DFT results

cadmium mercury zinc sulfide (CdHg2ZnS4) in I-42m was studied in PBEsol, where its computed band gap Eg equals 0.3 eV.
The (10-10) face of calcium antimonide (CaSb) in P6_3/mmc (8.2 Å film) was studied in LDA, where its E_vac − EF equals 3.2 eV.
Within r2SCAN, orthorhombic LaTiO3 (100) (5.6 Å film) is found to have a DOS near EF (about ±0.2 eV) of 0.496 states/eV per atom.
Within WC, the neutral Zn vacancy in magnesium mercury zinc telluride (Mg2HgZnTe4) in P3m1 (32-atom cell) (remark: doubtful: the moment doesn't fit the electron count, so bands are partly filled on this k-mesh) is found to have a total magnetic moment per cell of 1.626 μB and a maximum local spin moment of 0.208 μB.
cadmium mercury selenide (CdHg2Se3) in Cmc2_1 was studied in LDA, where its heat of formation equals -0.3 eV/atom.
Mg7ReC12 in Cm (far pair) was studied in r2SCAN (remark: doubtful: the moment doesn't fit the electron count, so bands are partly filled on this k-mesh), where its total magnetic moment per cell equals 1.333 μB and its maximum local spin moment equals 0.424 μB.
Within HSEsol, LaPdHg in P31m is found to have a DOS near EF (about ±0.4 eV) of 0.557 states/eV per atom.
NaLiC2N2 in Pmc2_1 was studied in PBEsol (remark: doubtful), where its directionally averaged hole effective mass (harmonic mean) equals 6.986 m₀.
Within r2SCAN, Si replacing Sb in CdInSbTe in R3m (1 in 7) (remark: doubtful) is found to have a substitution energy of 1.5 eV.
Within HSE06, titanium niobium gallium carbide (Ti2Nb2GaC3) in P6_3/mmc is found to have a bulk modulus B0 of 211 GPa.
intermetallic AgCuAu2Sn2 (001) in Immm (6.8 Å film) was studied in rev-vdW-DF2, where its surface energy per unit area equals 0.7 J m-2.
Within PET-OMat-S (machine-learned potential), Se replacing P (next to 2 Al and 2 B) in AlB2P2As in C2 (1 in 12) is found to have a substitution energy of 0.6 eV.
Ni replacing Hf in hafnium silicide (Hf2Si) in I4/mcm (6.25% Ni) was studied in PBEsol, where its DOS near EF (about ±0.4 eV) equals 0.604 states/eV per atom.
A neutral Au-on-Cu antisite defect in intermetallic CuAuSn in F-43m (24-atom cell, from the pure elements) was studied in mBEEF (remark: doubtful: it includes the strain energy of another functional's geometry), where its E_f equals -0.2 eV.
intermetallic V5Ru in Cmmm was studied in r2SCAN (remark: doubtful: two programs disagree under PBEsol), where its reflectivity at 589 nm equals 61.33 %, its optical constant n at 589 nm equals 3.684, its extinction coefficient at 589 nm equals 4.021, its optical constant n at 193 nm equals 0.838 and its extinction coefficient at 193 nm equals 2.551.
Within PBEsol, Sn replacing Sc in scandium aluminum nitride (Sc4AlN5) in I4/m (1 in 12) is found to have a substitution energy of 4.9 eV.
A neutral interstitial N atom in intermetallic WMo3 in P2/m (32-atom cell) was studied in r2SCAN, where its largest host-atom relaxation distance equals 0.344 angstrom.
intermetallic V3Ru in Fm-3m was studied in r2SCAN, where its heat of formation equals -0.3 eV/atom.
Within r2SCAN, Fe replacing Sb (site 2 of 3) in hexagonal Sb2Te (1 in 24) is found to have a DOS near EF (about ±0.4 eV) of 0.181 states/eV per atom, a degree of spin polarisation around EF of -11.33 %, a total magnetic moment per cell of 4.021 μB and a maximum local spin moment of 3.409 μB.
Within HSE06, the neutral Bi vacancy in YBiO2F2 in P-4m2 (24-atom cell) is found to have a computed width of the largest electronic gap close to EF of 3.054 eV, a computed occupied-unoccupied gap of 0.000 eV, a total magnetic moment per cell of 1 μB and a maximum local spin moment of 0.090 μB.
Within GAM, La3As2S (010) in Immm (9.0 Å film) is found to have a DOS near EF (about ±0.2 eV) of 0.923 states/eV per atom.
Within LDA+U, the (11-20) face of barium manganese platinum oxide (BaMnPtO6) in P312 (5.1 Å film) (remark: doubtful: it includes the strain energy of another functional's geometry) is found to have a surface energy per unit area of 1.1 J m-2.
Within HSE06, intermetallic FeCo4 (110) in I4/m (4.4 Å film) (remark: doubtful: it includes the strain energy of another functional's geometry) is found to have a surface energy per unit area of 2.5 J m-2.
Within r2SCAN, a neutral Ir-on-Ni antisite defect (4-fold site) in yttrium iridium nickel arsenide (Y2IrNi3As4) in P-4m2 (30-atom cell) is found to have a DOS near EF (about ±0.4 eV) of 0.402 states/eV per atom.